Task: estimate the r²SCAN result for Zr at the Σ9 (221)[1-10] symmetric tilt grain boundary in fcc Rh (one solute atom per 0.87 nm²) (remark: not checked against measurements; the host has moments that may be an artifact).
Answer: solute energy at the fracture surface, left in place after cleavage, relative to substitutional solution in bulk Rh (negative = segregates) -0.41 eV